Relaxed structures from a DFT study of a regular Al-O bond near the interface of Al2O3 on As-terminated In0.5Ga0.5As(001)

They can include metastable forms and reference structures, such as a clean host or a free molecule. Learned potentials proposed many of the starting structures, and made any amorphous part.

A reaction's end (Al58As56Ga24H7In24NO81), relaxed in r2SCAN:
251
Lattice="11.849 0 0 0 11.7451 0 -0.5169 -0.4714 31.2563" pbc="T T T"
As 0.933 0.738 0.222
As 7.956 2.073 0.239
As 4.147 4.714 0.213
As 8.123 7.739 0.261
As 10.66 4.848 0.408
H 5.253 5.741 0.403
As 0.683 6.512 0.5
As 3.479 9.364 0.644
As 9.606 9.701 0.64
In 11.814 2.763 1.558
In 5.804 8.726 1.554
Ga 2.659 11.481 1.6
Ga 8.53 0.012 1.738
In 5.732 2.952 1.677
Ga 2.634 5.723 1.904
Ga 9.014 5.948 1.864
In 11.701 8.621 1.883
As 4.116 1.317 3.007
As 10.092 1.396 3.103
As 7.397 4.424 3.108
As 4.194 7.201 3.181
As 7.261 10.184 3.205
As 1.425 4.122 3.296
As 1.403 10.146 3.299
As 10.145 7.298 3.514
In 5.664 -0.068 4.632
Ga 8.7 2.842 4.567
Ga 2.86 2.735 4.668
In 5.727 5.728 4.684
Ga 2.816 8.653 4.666
In 11.596 11.634 4.659
In 11.729 5.655 4.77
Ga 8.659 8.767 4.76
As 1.431 1.308 6.118
As 7.33 1.377 6.069
As 4.132 10.167 6.134
As 4.18 4.216 6.155
As 10.029 4.242 6.15
As 1.461 7.202 6.157
As 7.293 7.242 6.153
As 10.045 10.198 6.192
Ga 8.677 -0.069 7.586
In 5.774 2.786 7.636
In 11.684 2.792 7.583
Ga 2.805 5.719 7.58
Ga 8.679 5.768 7.587
In 5.721 8.715 7.631
In 11.672 8.677 7.601
Ga 2.767 11.601 7.613
As 1.421 4.289 9.043
As 4.148 1.32 9.086
As 10.066 1.349 9.051
As 7.334 4.311 9.084
As 4.13 7.194 9.054
As 10.046 7.223 9.067
As 1.407 10.148 9.088
As 7.336 10.2 9.064
In 11.658 -0.106 10.537
Ga 2.785 2.829 10.504
Ga 8.731 2.839 10.495
In 11.64 5.727 10.511
Ga 2.762 8.636 10.52
Ga 8.69 8.729 10.529
In 5.761 -0.118 10.581
In 5.699 5.752 10.556
As 1.384 1.429 11.97
As 7.375 1.422 11.989
As 10.1 4.226 12.009
As 4.124 4.258 12.041
As 1.365 7.186 11.99
As 7.298 7.248 11.98
As 4.169 10.074 11.96
As 10.071 10.185 12.015
Ga 2.797 -0.113 13.259
Ga 8.682 5.732 13.337
Ga 8.767 0.005 13.455
In 5.789 2.837 13.522
Ga 2.672 5.686 13.467
In -0.205 8.671 13.474
In -0.154 2.837 13.602
In 5.731 8.664 13.557
As 1.382 10.324 14.746
As 4.127 1.272 14.777
As 9.938 7.167 14.832
As 7.375 10.31 14.836
As 4.006 7.126 14.916
As 7.406 4.372 14.975
As 10.136 1.372 15.119
As 1.394 4.294 15.169
Ga 8.72 8.816 16.24
Ga 2.839 8.989 16.166
In 5.648 -0.144 16.356
Ga 2.785 2.516 16.439
In 5.651 5.66 16.433
Ga 8.743 2.93 16.495
In 11.473 5.834 16.472
In -0.085 -0.162 16.609
H 2.857 6.603 17.389
As 0.607 8.124 17.413
As 6.554 7.974 17.489
H 8.451 0.328 17.744
As 4.643 3.458 17.733
As 2.132 0.576 17.818
As 7.348 1.369 17.792
As 4.632 9.65 17.802
As 10.511 9.566 17.835
As 10.045 4.513 18.271
N 3.162 6.548 18.365
H 4.108 6.942 18.357
H 2.599 7.232 18.872
H 0.846 7.857 18.895
Al 3.171 4.698 19.016
O 9.632 -0.228 19.747
O 1.527 4.68 19.751
O 6.913 5.93 19.835
O 0.008 1.955 19.945
Al -0.045 3.743 19.869
Al 6.943 7.882 19.9
Al 8.669 5.731 19.987
Al 1.567 1.037 20.148
Al 7.453 1.781 20.247
O 6.945 9.664 20.16
O 4.625 0.437 20.251
O 8.797 7.515 20.397
Al 10.417 1.069 20.507
O 9.142 2.355 20.506
Al 8.358 10.691 20.517
O 3.913 5.191 20.611
Al 4.431 2.054 20.716
O 6.084 2.857 20.695
Al 5.67 10.897 20.669
O 2.645 2.269 20.94
Al 5.55 5.777 20.936
O 7.178 0.192 21.008
O 5.492 7.553 21.097
O 1.037 -0.21 21.232
Al 2.202 5.751 21.173
O 2.671 7.481 21.429
O 11.185 3.849 21.577
O 8.78 4.981 21.615
O 0.454 6.329 21.647
Al 9.846 8.252 21.684
O -0.298 8.837 21.876
O 9.147 9.883 21.881
Al 9.359 3.332 22.002
Al 4.166 8.337 22.026
O 4.74 10.073 22.012
O 10.465 0.768 22.299
O 6.288 5.148 22.447
Al 1.105 7.811 22.413
Al 0.641 10.356 22.384
O 4.453 2.684 22.522
Al 6.175 3.338 22.463
O 7.798 2.556 22.617
O 2.003 4.645 22.558
Al 2.667 3.013 22.657
Al 0.21 4.929 22.666
Al 7.957 5.903 22.949
O 9.296 7.174 23.006
O 1.944 9.372 23.038
Al 9.734 10.881 23.216
Al 11.364 1.822 23.412
O 1.197 2.344 23.394
Al 4.806 10.989 23.595
O 10.095 3.032 23.676
O 4.133 7.722 23.724
O 5.899 0.745 23.764
O 11.415 10.758 23.82
O 8.47 0.036 24.015
Al 7.475 1.503 24.015
O 3.535 0.515 24.116
O 1.274 7.266 24.114
O 6.159 3.136 24.327
O -0.387 5.16 24.338
O 7.111 7.073 24.25
Al 4.638 1.952 24.43
O 8.328 4.864 24.406
O 6.145 10.007 24.377
O 9.067 9.452 24.535
O 3.219 3.248 24.646
Al 8.821 7.732 24.644
Al 2.601 8.553 24.576
Al 5.414 7.174 24.797
Al 9.966 4.311 24.921
O 3.775 9.965 24.851
Al 7.724 10.461 24.972
O -0.138 1.425 25.128
Al 6.696 4.619 25.118
Al 1.521 2.39 25.244
O 5.131 5.464 25.261
Al 0.857 6.034 25.345
Al -0.148 -0.302 25.428
Al 3.022 -0.304 25.671
O 7.937 1.669 25.807
Al 3.617 4.582 25.798
O 1.354 10.725 25.929
O 2.521 5.892 25.96
O 9.596 6.958 25.962
Al 5.33 9.841 25.997
O 2.447 1.281 26.304
O 4.96 1.952 26.266
O 0.994 3.71 26.255
O 5.339 8.082 26.327
O 2.26 8.431 26.336
O 10.282 -0.041 26.497
O 9.878 3.461 26.458
Al 9.588 1.648 26.576
O 7.117 10.252 26.607
Al 6.582 2.314 26.758
O 6.832 4.081 26.763
O 0.33 6.679 26.92
O 4.417 11.1 26.882
Al 10.622 7.518 27.245
O 11.169 9.216 27.284
Al 1.156 9.542 27.351
Al 3.52 2.021 27.534
O 3.532 3.84 27.457
Al 2.176 6.97 27.488
Al 1.121 3.651 27.997
Al 10.628 10.781 28.011
Al 5.229 7.607 28.061
Al 9.71 3.689 28.3
O 3.858 6.517 28.271
Al 7.695 10.009 28.273
O 9.415 1.907 28.357
O 6.925 2.011 28.427
Al 6.775 4.826 28.358
O 6.609 6.562 28.431
O 8.404 8.453 28.383
O 0.472 11.116 28.373
O 1.865 2.123 28.626
Al 4.762 11.208 28.647
O 11.368 4.091 28.698
O 1.706 5.278 28.719
O 1.79 8.431 28.673
O 8.483 4.892 28.771
O 10.356 6.742 28.838
O 4.721 9.148 28.792
O 9.061 11.089 28.758
O 4.469 1.325 28.903
Al 3.639 4.875 28.98
O 6.554 11.167 29.02
Al 8.454 6.845 29.096
Al 8.031 0.8 29.203
O 5.442 4.08 29.229
O 2.983 11.027 29.183
Al 1.56 0.45 29.345
Al -0.069 5.721 29.355
Al 3.075 9.266 29.59
Al 5.692 2.335 29.696
H 9.517 9.423 30.468

A reaction's end (Al58As56Ga24H7In24NO81), relaxed in r2SCAN:
251
Lattice="11.849 0 0 0 11.7451 0 -0.5169 -0.4714 31.2563" pbc="T T T"
As 0.938 0.744 0.224
As 7.949 2.08 0.232
As 4.14 4.714 0.205
As 8.126 7.743 0.265
As 10.662 4.847 0.408
H 5.248 5.74 0.388
As 0.683 6.515 0.5
As 3.479 9.361 0.635
As 9.612 9.704 0.642
In 11.817 2.764 1.567
In 5.804 8.728 1.561
Ga 2.662 11.477 1.604
Ga 8.535 0.013 1.745
In 5.733 2.952 1.688
Ga 2.637 5.722 1.908
Ga 9.018 5.947 1.869
In 11.704 8.621 1.894
As 4.122 1.31 3.017
As 10.098 1.393 3.113
As 7.402 4.423 3.12
As 4.201 7.198 3.188
As 7.271 10.181 3.214
As 1.433 4.121 3.304
As 1.412 10.143 3.311
As 10.153 7.292 3.523
In 5.677 -0.071 4.647
Ga 8.708 2.837 4.585
Ga 2.868 2.729 4.683
In 5.733 5.728 4.703
Ga 2.827 8.648 4.683
In 11.605 11.63 4.678
In 11.74 5.651 4.786
Ga 8.671 8.76 4.777
As 1.444 1.3 6.138
As 7.345 1.368 6.09
As 4.152 10.158 6.15
As 4.191 4.206 6.174
As 10.044 4.233 6.167
As 1.478 7.191 6.177
As 7.308 7.236 6.174
As 10.061 10.187 6.215
Ga 8.692 -0.08 7.615
In 11.699 2.785 7.609
Ga 2.818 5.705 7.612
Ga 8.696 5.756 7.61
In 11.692 8.663 7.628
Ga 2.788 11.59 7.633
In 5.79 2.778 7.661
In 5.743 8.713 7.659
As 4.169 1.304 9.113
As 10.085 1.339 9.079
As 1.432 4.274 9.081
As 7.355 4.299 9.11
As 4.161 7.177 9.076
As 10.068 7.205 9.094
As 1.442 10.127 9.11
As 7.357 10.192 9.104
In -0.162 -0.127 10.549
Ga 2.807 2.81 10.538
Ga 8.748 2.826 10.533
In 5.778 -0.125 10.629
In 5.732 5.746 10.595
In 11.644 5.705 10.562
Ga 2.801 8.613 10.551
Ga 8.719 8.709 10.563
As 1.415 1.388 11.997
As 7.388 1.425 12.037
As 1.4 7.161 12.014
As 7.346 7.223 12.027
As 4.213 10.037 12.009
As 10.115 10.164 12.036
As 4.158 4.24 12.068
As 10.092 4.213 12.07
Ga 2.822 -0.158 13.299
Ga 8.799 -0.014 13.459
Ga 2.703 5.657 13.495
Ga 8.665 5.694 13.453
In -0.153 8.654 13.504
In -0.139 2.794 13.609
In 5.84 2.881 13.596
In 5.807 8.644 13.618
As 4.178 1.241 14.778
As 1.435 10.275 14.816
As 4.008 7.149 14.94
As 10.02 7.139 14.878
As 7.493 10.275 14.89
As 10.141 1.347 15.145
As 7.272 4.5 15.139
As 1.432 4.226 15.16
In 5.729 -0.156 16.34
Ga 8.872 8.787 16.331
Ga 2.889 8.923 16.269
Ga 2.796 2.448 16.418
Ga 8.675 2.94 16.418
In -0.253 5.805 16.483
In -0.092 -0.229 16.628
In 5.269 5.774 16.757
As 0.823 7.994 17.516
As 6.736 7.973 17.474
H 8.495 0.374 17.766
As 2.121 0.527 17.802
As 7.367 1.387 17.8
As 4.539 3.378 17.815
As 4.762 9.657 17.817
As 10.697 9.455 17.96
As 10.034 4.532 18.227
H 6.751 5.308 18.724
H 3.445 6.182 18.693
N 4.4 6.481 18.869
H 4.33 7.499 18.852
H 1.153 7.689 18.965
Al 2.965 3.831 19.515
O 9.654 -0.198 19.735
O 6.924 5.506 19.661
O 1.405 4.638 19.782
Al -0.176 3.76 19.877
Al 6.985 8.041 19.883
O 0.001 1.98 19.964
Al 8.734 5.693 19.968
Al 1.543 1.022 20.085
O 6.986 9.757 20.149
Al 7.461 1.812 20.241
O 4.516 0.346 20.341
O 8.686 7.466 20.414
Al 10.415 1.095 20.522
O 9.144 2.381 20.521
Al 5.266 5.814 20.53
Al 8.376 10.774 20.535
O 2.687 2.408 20.709
O 6.051 2.802 20.697
Al 5.67 10.889 20.678
Al 4.476 1.954 20.801
O 3.756 4.876 20.814
O 7.161 0.239 21.018
O 5.629 7.53 21.045
Al 2.146 5.763 21.12
O 1.076 -0.156 21.257
O 2.724 7.447 21.433
O 11.125 3.884 21.6
O 8.759 5.007 21.602
O 0.407 6.399 21.579
Al 9.833 8.264 21.667
O -0.31 8.873 21.856
O 9.14 9.898 21.866
Al 9.318 3.361 22.026
Al 4.253 8.277 22.002
O 4.793 10.016 22.02
O 6.222 5.216 22.247
O 10.474 0.78 22.298
Al 6.13 3.438 22.412
Al 1.119 7.847 22.373
Al 0.634 10.388 22.378
O 4.391 2.638 22.521
O 7.756 2.607 22.602
O 1.888 4.732 22.591
Al 0.121 5.034 22.641
Al 2.681 3.185 22.746
Al 7.839 5.947 22.872
O 9.257 7.19 22.97
O 1.933 9.392 23.016
Al 9.725 10.865 23.235
O 1.234 2.35 23.337
Al 11.376 1.87 23.374
Al 4.796 10.976 23.589
O 5.887 0.749 23.741
O 10.067 3.039 23.687
O 4.135 7.729 23.71
O 11.406 10.756 23.82
O 8.456 0.05 23.996
Al 7.454 1.518 23.972
O 3.533 0.508 24.111
O 1.257 7.28 24.073
O 7.075 7.111 24.209
O 6.093 3.188 24.272
O 11.394 5.216 24.322
Al 4.629 1.952 24.402
O 8.268 4.897 24.353
O 6.136 10.02 24.384
Al 2.591 8.562 24.548
O 9.049 9.463 24.517
O 3.207 3.3 24.618
Al 8.792 7.734 24.61
Al 5.4 7.193 24.797
O 3.765 9.965 24.847
Al 9.907 4.352 24.901
Al 7.713 10.482 24.97
O -0.109 1.442 25.075
Al 6.668 4.624 25.109
Al 1.508 2.399 25.217
O 5.118 5.489 25.269
Al 0.829 6.061 25.313
Al -0.149 -0.271 25.41
Al 3.014 -0.295 25.662
O 7.897 1.694 25.773
Al 3.603 4.615 25.799
O 2.492 5.91 25.938
O 9.554 6.973 25.946
O 1.344 10.75 25.925
Al 5.32 9.854 25.999
O 4.94 1.978 26.239
O 0.975 3.721 26.223
O 2.445 1.305 26.275
O 5.33 8.097 26.326
O 2.231 8.443 26.308
O 9.837 3.489 26.437
O 10.276 0.008 26.472
Al 9.542 1.679 26.558
O 7.112 10.272 26.605
Al 6.556 2.321 26.754
O 6.816 4.087 26.752
O 0.3 6.703 26.887
O 4.408 11.118 26.875
Al 10.592 7.534 27.226
O 11.141 9.237 27.259
Al 1.132 9.555 27.329
O 3.508 3.856 27.444
Al 3.5 2.037 27.521
Al 2.146 6.986 27.467
Al 1.098 3.666 27.968
Al 10.609 10.809 27.985
Al 5.207 7.619 28.058
O 9.383 1.929 28.336
Al 9.686 3.708 28.284
Al 6.753 4.841 28.348
O 3.832 6.529 28.253
Al 7.681 10.019 28.273
O 6.898 2.014 28.419
O 6.587 6.576 28.43
O 8.389 8.463 28.38
O 0.45 11.133 28.36
O 1.841 2.135 28.601
Al 4.743 11.22 28.643
O 11.346 4.101 28.676
O 1.678 5.293 28.698
O 1.769 8.447 28.651
O 9.045 11.108 28.737
O 8.46 4.907 28.764
O 10.34 6.752 28.823
O 4.698 9.162 28.78
O 4.448 1.34 28.889
Al 3.613 4.89 28.972
O 6.535 11.174 29.019
Al 8.438 6.856 29.097
Al 8.009 0.811 29.198
O 5.42 4.09 29.211
O 2.963 11.04 29.173
Al 1.54 0.463 29.335
Al -0.093 5.725 29.355
Al 3.051 9.278 29.58
Al 5.669 2.348 29.694
H 9.528 9.426 30.47

A reaction's end (Al58As56Ga24H7In24NO81), relaxed in r2SCAN:
251
Lattice="11.849 0 0 0 11.7451 0 -0.5169 -0.4714 31.2563" pbc="T T T"
As 0.875 0.711 0.206
As 7.923 2.089 0.22
As 4.11 4.694 0.189
As 8.089 7.749 0.237
As 10.615 4.818 0.382
H 5.218 5.714 0.397
As 0.641 6.484 0.5
As 3.427 9.336 0.625
As 9.58 9.702 0.616
In 11.766 2.737 1.542
In 5.757 8.715 1.533
Ga 2.606 11.453 1.584
Ga 8.494 0.002 1.716
In 5.693 2.916 1.659
Ga 8.97 5.923 1.832
Ga 2.595 5.69 1.891
In 11.659 8.596 1.871
As 4.073 1.282 2.982
As 10.053 1.369 3.088
As 7.354 4.398 3.084
As 4.159 7.17 3.156
As 7.23 10.16 3.178
As 1.389 4.085 3.274
As 1.363 10.115 3.286
As 10.1 7.264 3.489
Ga 8.657 2.81 4.546
Ga 2.819 2.693 4.649
Ga 2.78 8.614 4.644
In 5.625 11.64 4.607
In 11.552 11.597 4.645
In 11.688 5.617 4.742
In 5.684 5.694 4.666
Ga 8.617 8.728 4.739
As 7.296 1.333 6.042
As 1.396 1.262 6.098
As 4.143 4.171 6.131
As 9.996 4.197 6.123
As 1.429 7.153 6.127
As 7.258 7.198 6.133
As 4.102 10.12 6.107
As 10.01 10.149 6.172
In 5.74 2.736 7.609
In 11.648 2.744 7.562
Ga 2.765 5.667 7.56
Ga 8.648 5.715 7.561
In 11.64 8.62 7.575
In 5.687 8.669 7.612
Ga 2.735 11.547 7.585
Ga 8.639 11.625 7.563
As 10.034 1.292 9.025
As 1.383 4.234 9.025
As 4.102 7.136 9.026
As 10.022 7.157 9.038
As 7.31 10.144 9.044
As 4.122 1.258 9.052
As 7.307 4.251 9.054
As 1.386 10.082 9.056
Ga 2.756 2.761 10.467
Ga 8.697 2.776 10.475
In 5.674 5.691 10.525
In 11.601 5.662 10.507
Ga 2.741 8.575 10.499
Ga 8.665 8.654 10.496
In 11.625 11.563 10.494
In 5.732 11.572 10.56
As 1.364 1.338 11.917
As 7.279 7.175 11.95
As 4.159 10.005 11.939
As 7.343 1.362 11.974
As 4.108 4.179 11.994
As 10.049 4.16 12
As 1.348 7.119 11.966
As 10.05 10.101 11.974
Ga 2.777 -0.185 13.229
Ga 8.738 -0.092 13.404
Ga 2.67 5.606 13.419
Ga 8.614 5.649 13.35
In -0.187 2.729 13.533
In 5.774 2.799 13.515
In -0.219 8.606 13.451
In 5.727 8.586 13.536
As 4.115 1.203 14.742
As 1.419 10.213 14.723
As 9.93 7.085 14.8
As 7.375 10.226 14.828
As 4.02 7.028 14.873
As 10.105 1.25 15.047
As 7.312 4.341 15.023
As 1.389 4.172 15.063
Ga 2.847 8.797 16.139
Ga 8.733 8.726 16.235
In 5.584 11.482 16.321
Ga 2.767 2.463 16.379
Ga 8.721 2.817 16.403
In 11.447 5.627 16.355
In -0.062 -0.243 16.516
In 5.553 5.682 16.56
As 0.733 7.896 17.308
As 6.558 7.959 17.518
H 8.36 0.244 17.74
As 7.275 1.307 17.719
As 4.511 3.492 17.75
As 2.112 0.53 17.773
As 10.642 9.44 17.764
As 4.587 9.55 17.788
As 9.888 4.32 18.101
H 1.131 7.698 18.764
H 11.107 6.286 18.952
Al 2.961 4.012 19.41
H 10.447 7.689 19.36
O 1.363 4.735 19.74
N 10.548 6.715 19.686
O 9.593 -0.258 19.772
Al -0.191 3.745 19.789
O 6.929 5.974 19.818
O -0.018 1.968 19.895
Al 8.74 5.915 19.994
Al 6.831 7.931 19.954
Al 1.554 1.063 20.062
Al 7.426 1.81 20.13
O 6.827 9.725 20.143
O 4.462 0.429 20.293
Al 10.361 1.115 20.407
O 9.094 2.386 20.471
O 3.817 5.218 20.51
H 11.181 6.707 20.512
Al 8.253 10.72 20.507
O 2.696 2.549 20.624
Al 5.574 10.926 20.65
Al 4.472 2.06 20.691
O 6.087 2.867 20.676
O 8.501 7.696 20.686
Al 5.498 5.774 20.826
O 7.089 0.256 20.948
Al 2.153 5.893 21.054
O 5.39 7.545 21.082
O 1.051 -0.088 21.275
O 2.583 7.589 21.41
O 11.16 3.877 21.538
O 8.784 5.024 21.575
O 0.413 6.387 21.678
Al 9.651 8.388 21.907
O 11.427 8.891 21.9
Al 9.323 3.37 21.99
Al 4.102 8.367 22.011
O 9.012 10.04 21.979
O 4.685 10.097 22.013
O 10.451 0.915 22.222
O 6.242 5.158 22.368
Al 1.027 7.891 22.429
Al 0.576 10.422 22.359
O 4.407 2.701 22.458
Al 6.173 3.356 22.45
O 2.047 4.818 22.499
O 7.794 2.573 22.641
Al 0.231 4.929 22.647
Al 2.728 3.239 22.73
Al 7.916 5.892 22.892
O 1.861 9.453 23.035
O 9.2 7.176 23.125
Al 9.728 11.211 23.058
Al 11.408 1.965 23.31
O 1.207 2.551 23.271
Al 4.768 11.026 23.585
O 5.869 0.794 23.748
O 10.106 3.096 23.661
O 4.045 7.767 23.716
O 11.3 10.815 23.759
Al 7.447 1.526 24.036
O 8.453 0.041 24.069
O 3.506 0.57 24.112
O 1.194 7.373 24.126
O 6.091 3.219 24.301
O 8.303 4.841 24.338
O -0.38 5.195 24.315
Al 4.622 1.99 24.439
O 6.987 6.893 24.386
O 6.101 10.04 24.359
O 3.192 3.306 24.607
Al 2.533 8.634 24.573
Al 5.271 7.181 24.827
Al 8.7 7.589 24.799
O 8.946 9.277 24.781
O 3.729 10.018 24.833
O -0.016 1.417 24.943
Al 9.941 4.385 24.926
Al 7.702 10.41 24.973
Al 6.639 4.762 25.063
Al 1.513 2.414 25.202
O 4.997 5.48 25.272
Al 0.782 6.142 25.334
Al -0.182 -0.257 25.357
Al 2.975 -0.264 25.661
O 7.87 1.729 25.807
Al 3.523 4.616 25.822
O 1.301 10.746 25.879
O 2.428 5.927 25.953
O 9.569 6.749 26.03
Al 5.282 9.891 25.987
O 0.968 3.691 26.245
O 2.42 1.319 26.289
O 4.91 2.019 26.259
O 5.258 8.131 26.324
O 2.226 8.473 26.334
O 9.848 3.487 26.449
O 10.306 0.099 26.467
Al 9.489 1.711 26.609
O 7.025 10.313 26.605
Al 6.526 2.419 26.739
O 6.79 4.182 26.715
O 0.275 6.748 26.926
O 4.356 11.141 26.878
O 11.102 9.255 27.24
Al 10.543 7.546 27.265
Al 1.096 9.572 27.327
Al 3.468 2.045 27.544
O 3.455 3.865 27.466
Al 2.116 7.01 27.489
Al 1.085 3.671 27.984
Al 10.592 10.839 27.956
Al 5.164 7.655 28.058
Al 7.661 10.034 28.237
Al 9.666 3.743 28.304
Al 6.728 4.899 28.324
O 3.802 6.552 28.258
O 8.41 8.476 28.305
O 0.44 11.135 28.341
O 9.345 1.965 28.376
O 6.867 2.065 28.4
O 6.559 6.633 28.42
O 1.817 2.137 28.626
Al 4.721 11.238 28.645
O 11.331 4.127 28.679
O 1.658 5.314 28.709
O 1.731 8.472 28.663
O 9.016 11.138 28.682
O 8.433 4.95 28.752
O 4.668 9.193 28.791
O 4.432 1.359 28.901
O 10.326 6.783 28.872
Al 3.589 4.913 28.979
O 6.521 11.19 29.016
Al 8.42 6.886 29.091
Al 7.958 0.829 29.181
O 5.4 4.136 29.192
O 2.943 11.064 29.193
Al 1.51 0.466 29.342
Al -0.102 5.748 29.356
Al 3.017 9.302 29.585
Al 5.646 2.393 29.683
H 9.499 9.426 30.444
